Simulation summary

H-terminated Si(111) (one H per surface Si atom), etch step (*Si)SiHCl2 + H2O(g) → *SiH + SiHCl2(OH)(g) (H2O breaking the last Si-Si back bond), 1.15 nm² cell by r2SCAN+rVV10 -> r(Si–H) (newly formed bond, product) 1.50 Å